Calculated properties

C2 Cu1 O6 Sb1 [R-3, no. 148], at a pressure of 3 GPa; PBEsol; directional harmonic mean hole mass ⟨1/mh*⟩⁻¹: 2.331 m0
Pb4 S1 Se2 Te1 [C2/m, no. 12]; PBEsol (remark: doubtful); directional harmonic mean hole mass ⟨1/mh*⟩⁻¹: 0.110 m0
Hf1 O8 Si2 Zr1 [Amm2, no. 38]; rev-vdW-DF2; directional harmonic mean hole mass ⟨1/mh*⟩⁻¹: 1.404 m0
SnMgO2 [P4mm]; PBEsol (remark: doubtful); directional harmonic mean hole mass ⟨1/mh*⟩⁻¹: 1.635 m0
Mg2 O6 Si1 Ti1 [R3, no. 146], [1-100] axis strained uniaxially by -3%; PBE; directional harmonic mean hole mass ⟨1/mh*⟩⁻¹: 1.549 m0; E_strain: 8.217 meV per atom; uniaxial stress σ (positive in tension): -8.841 GPa
α-Ga2O3 [R-3c], -1% uniaxial strain along [0001]; PBEsol; directional harmonic mean hole mass ⟨1/mh*⟩⁻¹: 1.421 m0; E_strain: 0.927 meV per atom; uniaxial stress σ (positive in tension): -2.828 GPa
La1 Na1 O12 Pb2 Ti4 [P-42m, no. 111]; PBE; directional harmonic mean hole mass ⟨1/mh*⟩⁻¹: 1.171 m0
P-AuBr, (001)-plane biaxial strain: -1.2%; PBE+D3; directional harmonic mean hole mass ⟨1/mh*⟩⁻¹: 0.751 m0; E_strain: 0.938 meV per atom; mean biaxial stress (tension positive): -0.473 GPa
Na2 O3 Te1 [Pma2, no. 28], +1.5% [100] uniaxial strain, lateral dimensions fixed; RPBE; directional harmonic mean hole mass ⟨1/mh*⟩⁻¹: 1.905 m0
ZrNCl [R-3m], -1.5% biaxial strain in the (0001) plane; LDA; directional harmonic mean hole mass ⟨1/mh*⟩⁻¹: 0.796 m0; E_strain: 6.335 meV per atom; mean biaxial stress (tension positive): -4.131 GPa
Pb4SSe3 [I4/mmm]; PBE (remark: doubtful: the gap is so narrow that the bands may be inverted); directional harmonic mean hole mass ⟨1/mh*⟩⁻¹: 0.098 m0
Cl6 Cs2 In1 Li1 [R-3m, no. 166]; r2SCAN; directional harmonic mean hole mass ⟨1/mh*⟩⁻¹: 1.718 m0